[r²SCAN] cubic YGa3 (#221), Ca at the Y position (CaY), 1 in 8 (remark: doubtful): density of electronic states g(E) within roughly 0.4 eV on either side of the Fermi level = 0.357 states/eV per atom
[GGA-PBEsol] monoclinic Zr6N5 (#12): density of electronic states g(E) within roughly 0.4 eV on either side of the Fermi level = 0.363 states/eV per atom
[DFT-LDA] orthorhombic In4PAs3 (#31), neutral antisite As on the P sublattice (AsP), 32-atom cell: calculated E_LUMO − E_HOMO = 0.015 eV
[r2SCAN+SOC] Pt (I4/mmm), Y substituting for Pt, 1 in 36 (remark: doubtful: it includes the strain energy of another functional's geometry): substitution energy = -3.52 eV
[r²SCAN] orthorhombic Zr2Zn3Al2Sn (#22): ΔEf = -0.42 eV atom⁻¹
[r2SCAN+rVV10] Ni5GeAs2 (Immm), (001) surface, 11.2 Å film: E_surf = 1.41 J m-2
[r2SCAN+rVV10] trigonal Zr3S3Se2Te (#156) (remark: doubtful): density of electronic states g(E) within roughly 0.4 eV on either side of the Fermi level = 0.208 states/eV per atom
[HISS] tetragonal Ba4Bi2O (100) surface (#107), 5.2 Å film: electron affinity = 1.46 eV
[DFT-LDA] quaternary Heusler CrFeCoGa (F-43m): density of electronic states g(E) within roughly 0.4 eV on either side of the Fermi level = 1.175 states/eV per atom, degree of spin polarisation around EF = 66.16 %, highest spin moment of any atom = 1.468 Bohr magnetons
[r²SCAN] monoclinic RhPt2Bi4 (001) surface (#12), 18.2 Å film: density of electronic states g(E) within roughly 0.2 eV on either side of the Fermi level = 0.496 states/eV per atom
[r²SCAN] FePd2Zn, (110) slab, about 8 Å thick, with In for the outermost Zn: vacuum work function = 4.46 eV
[r²SCAN] rhombohedral Sr3Lu4O9 (#155): reciprocal of the direction-averaged inverse hole effective mass = 1.049 mₑ
[r2SCAN+D3(BJ)-ATM] monoclinic ZrBrCl (#11), two-dimensional structure, 1 layer: ΔEf = -1.78 eV atom⁻¹
[r2SCAN+D3(BJ)-ATM] orthorhombic SrAl2Te4 (#66), Sn at the Al position (SnAl), 1 in 8 (remark: doubtful: it includes the strain energy of another functional's geometry): substitution energy = 1.56 eV
[HSE06+D3] rhombohedral ScI3 (#148): mean atomic volume = 40.1 Å^3/atom
[SevenNet-l3i5 (machine-learned potential)] PdNi4 (C2/m): G_VRH = 59.77 GPa, modulus of elasticity (Hill average) = 162.3 GPa, νH = 0.358, longitudinal acoustic velocity (polycrystalline average) = 5.324 km/s, transverse elastic wave velocity in the polycrystal = 2.504 km/s, Debye temperature ΘD from the average sound velocity = 367.6 K